Computed values

Rb₄RuS₄ [P-43m]; GGA-PBEsol; formation energy -0.72 eV per atom
AuAgBr₂ [R3m]; GGA-PBEsol; lattice constant a 4.407 Å; density 6.699 g/cm³; mean distance to the nearest neighbour 2.631 Å